With HSE12s+SOC, we obtain for hexagonal niobium cobalt germanide NbCoGe (P63mc) a cell volume per atom of 14.1 A^3/atom.

Calculations on monoclinic Sr2Pb4Te5S (C2/m) (on the lattice of Sr2Sn4Te5S) with HSE06 yield a wavenumber of the lowest-lying optical phonon at the Brillouin zone centre (negative if imaginary) of 27.49 1/cm.

With PBEsol, we obtain for trigonal Sc2MnOs2Sn intermetallic (P-3m1) a magnetic moment of 0.48 μ_B/atom.

With LDA, we obtain for CsYS2O8 (P-3m1) a calculated band gap of 5.21 eV.